{"compound": "a single Cu adatom on two layers of pseudomorphic Pd on W(110)", "method": "r2SCAN+rVV10", "remark": "the added element's arrangement is assumed", "energy change when the adatom swaps with a surface atom [eV]": 0.382}
{"compound": "isolated Cu adatom on Cu(111) with in-surface Pb at a concentration of 1/4 ML", "method": "r2SCAN+rVV10", "remark": "the added element's arrangement is assumed", "energy change when the adatom swaps with a surface atom [eV]": -0.607}
{"compound": "lone Mo adatom on the Co-alloyed Ta(110) surface, with Co in 25% of top-layer sites", "method": "DFT-PBEsol", "remark": "the adatom is metastable, as it's lower once it enters or rearranges the surface; the added element's arrangement is assumed", "energy change when the adatom swaps with a surface atom [eV]": -0.465}
{"compound": "lone Ru ad-atom on Nb(100)", "method": "r2SCAN+rVV10", "energy change when the adatom swaps with a surface atom [eV]": 0.764}
{"compound": "lone Mo adatom on the Cu-alloyed Co(0001) surface, with Cu in 25% of top-layer sites", "method": "RPBE", "remark": "functionals disagree on its spin; the added element's arrangement is assumed", "energy change when the adatom swaps with a surface atom [eV]": -0.918}
{"compound": "a single Ru adatom on Ru(0001) with Si in a quarter of its top layer", "method": "DFT-PBEsol", "remark": "the added element's arrangement is assumed", "energy change when the adatom swaps with a surface atom [eV]": -1.196}
{"compound": "a single Ru adatom on Mo(110) with Ga in a quarter of its top layer", "method": "r2SCAN+rVV10", "remark": "the added element's arrangement is assumed", "energy change when the adatom swaps with a surface atom [eV]": -0.637}